DFT-PBE predicts that monoclinic Ni₂PtFe (C2/m) has an average distance from the Fe site to its 12 nearest neighbors of 2.598 Å.